Computed values

| Compound | Space group | Case | Theory | Remark | Result | lab value |
|---|---|---|---|---|---|---|
| cubic perovskite ZrBaO3 | - | ε_[111] = -1%, uniaxial | RPBE | - | calculated band gap 3.08 eV | unstrained ZrBaO3 (cubic perovskite, Pm-3m): band gap 5.3 eV |
| orthorhombic Co9NbTaTi | No. 38 | ε_[100] = +2%, uniaxial | TPSS | doubtful | net magnetic moment 0.51 μB per atom | - |
| orthorhombic Zr3ScSi4 | No. 44 | - | PBE | - | longest distance from Sc to its first shell of neighbours 2.946 Å | - |
| hexagonal ScNaF4 | No. 174 | +1% (11-20) biaxial strain | LDA | doubtful | hole mass (harmonic mean over directions) 5.957 m_e | - |
| Ni3AgBi | P-6m2 | - | AM05 | - | density of states within about 0.2 eV of the Fermi level 0.770 states/eV per atom | - |
| orthorhombic VTaK2O6 | No. 38 | -2.25% (001) biaxial strain | PET-OMAD-S (machine-learned potential) | - | energy relative to the unstrained cell 12.40 meV/atom; mean in-plane stress, positive in tension -7.420 GPa | - |
| orthorhombic AlCsSeTe | No. 69 | - | PBEsol | - | volume 32.8 Å³ per atom | - |
| Bi2Sb2SeTe5 | - | isolated sheet, +3% uniaxial strain along the shortest lattice vector | HSE06+D3(BJ) | - | calculated smallest direct gap 1.192 eV | - |
| Zr4GeO10 | R-3m | - | SevenNet-l3i5 (machine-learned potential) | without LO-TO splitting | highest zone-center phonon frequency 599 cm⁻¹ | - |
| tetragonal In2PSb | No. 115 | sheared by +3.6% between the [100] and [001] axes | PBEsol | - | mean distance to the nearest neighbour 2.635 Å; shortest distance from P to its first shell of neighbours 2.590 Å; longest distance from P to its first shell of neighbours 2.607 Å | - |
| rock-salt RbF | Fm-3m | -1% biaxial strain in the (110) plane | RPBE+D3 | doubtful | hole mass (harmonic mean over directions) 3.910 m_e | - |
| Cu2VN2Br | P-6m2 | - | PBEsol | - | density of states within about 0.2 eV of the Fermi level 0.713 states/eV per atom; spin polarisation near the Fermi level -6.33 %; largest spin moment on one atom 0.435 μB | - |
| SbNbSe4 | Cmmm | - | LDA | - | volume 25.6 Å³ per atom | - |
| Hf5CN4 | R-3m | - | WC | - | calculated band gap 0.00 eV | - |
| SnGe6C | P3m1 | +3% uniaxial strain along [0001] | PBEsol | - | density of states within about 0.2 eV of the Fermi level 0.080 states/eV per atom; energy relative to the unstrained cell 9.532 meV/atom; uniaxial stress, positive in tension 4.697 GPa | - |
| trigonal ScLaO3 | No. 164 | - | mBJ | - | hole mass (harmonic mean over directions) 3.284 m_e | - |
| monoclinic Sn4Ni2Sr3O14 | No. 5 | - | PBE+U | - | formation energy -2.09 eV per atom | - |
| rhombohedral Ga6InAs7 | No. 160 | pressurized to 8 GPa | PBEsol | - | change in volume -9.198 % | - |
| hexagonal ReMoSe4 | No. 187 | - | PBE+D3(BJ) | - | volume 19.4 Å³ per atom | - |
| wurtzite CdO | - | - | CHGNet 0.3.0 (machine-learned potential) | - | shear modulus (Hill average) 15.74 GPa; Young's modulus (Hill average) 44.70 GPa; elastic constant C11 111.2 GPa; elastic constant C12 89.84 GPa; elastic constant C13 77.49 GPa; elastic constant C33 125.4 GPa | - |
| hexagonal ZnPbSe2 | No. 187 | - | r2SCAN | - | calculated smallest direct gap 0.570 eV | - |
| tetragonal PbSnGe2 | No. 115 | - | PBEsol | - | lattice constant a 4.394 Å; lattice constant c 6.219 Å; density 6.515 g/cm³; mean distance to the nearest neighbour 2.678 Å | - |
| rhombohedral PbSrCl4 | No. 166 | - | PET-MAD-S 1.6 (machine-learned potential) | - | lowest optical phonon at the zone centre (negative if imaginary) 44.02 cm⁻¹ | - |
| monoclinic AlGaS3 | No. 8 | - | PBEsol | - | formation energy -0.84 eV per atom | - |